[r²SCAN+rVV10] non-crystalline Ta3N5, reaction Ta-N + NH3 → Ta-NH2 + H-N of one molecule with one Ta-N bond, pristine state, typical 2.06 Å bond, attacked Ta [5 N], leaving N [4 Ta, 100°, 112° and 134° to the bond] (remark: a learned potential made the glass): Bader charge of the attacked Ta = 2.57 e, Bader charge of the leaving N = -1.61 e